Calculated properties

clean TiN(100), MoCl5 adsorbed on a full inhibitor layer of 1-octanethiol (bound by OctSH → C8H17S* + ½ H2; 5.6 per nm²), less one molecule per cell,, 1.78 nm² cell | r2SCAN+rVV10 (remark: not checked against measurements; the adsorbed precursor is ionized, so this holds only at about one per cell; the reference layer relaxed to a lower form) | molecular adsorption energy, E(surface + molecule) − E(surface) − E(molecule) -0.99 eV
amorphous Al₂O₃ with 7.2 OH/nm², reaction C7H18NO3Si* + H* → C7H19NO3Si at a full inhibitor layer of (3-aminopropyl)triethoxysilane (bound by APTES + H* → SiC7H18NO2* + C2H6O; 0.9 per nm²), 1.11 nm² cell | optB88-vdW//r2SCAN+rVV10 (remark: r2SCAN+rVV10 missed its lab check on layers' densities and losses; one patch of a glass that a learned potential made; the slab has a lower form) | reaction barrier 0.76 eV | highest energy barrier from a minimum lying on the path itself 0.86 eV | reaction energy with products adsorbed 0.58 eV | ΔE_rxn to the separated products 2.73 eV | energy cost of desorbing the volatile by-product 2.15 eV
amorphous HfO₂ with 6.7 OH/nm², diethylzinc adsorbed on a full inhibitor layer of aniline (bound by aniline + OH* → C6H6N* + H2O; 4.2 per nm²), 1.19 nm² cell | transition-state theory on r2SCAN+rVV10 (remark: not checked against measurements; one patch of a glass that a learned potential made; with estimated vibrations) | Arrhenius activation energy of molecular desorption at 250 °C 0.51 eV | log10(A_des / s⁻¹) for molecular desorption at 250 °C 17.0 | common logarithm of k_des in s⁻¹ for the molecularly adsorbed species leaving intact at 150 °C 10.9 | common logarithm of k_des in s⁻¹ for the molecularly adsorbed species leaving intact at 250 °C 12.1 | common logarithm of k_des in s⁻¹ for the molecularly adsorbed species leaving intact at 350 °C 12.9
hydroxylated monoclinic ZrO2(-111), with 4.5 bridging OH per nm², carrying the product of O-H* + Ru(PhEt)(Et-chd) → O-Ru(PhEt)(Et-chd·H)*, reaction Ru(PhEt)(Et-chd·H)* + H2 → RuH(PhEt)* + Et-chd·H2, 1.33 nm² cell, gas at 10 Pa | transition-state theory on optB88-vdW//r2SCAN+rVV10 (remark: not checked against measurements; a lower path may exist; its electronic state is in doubt; the saddle may be that of another motion; with estimated vibrations) | log10 of net reaction events per site per second at 150 °C, disregarding competing reactions -9.8 | log10 of net reaction events per site per second at 250 °C, disregarding competing reactions -7.0 | log10 of net reaction events per site per second at 350 °C, disregarding competing reactions -5.1 | log10 of net reaction events per site per second at 450 °C, disregarding competing reactions -3.6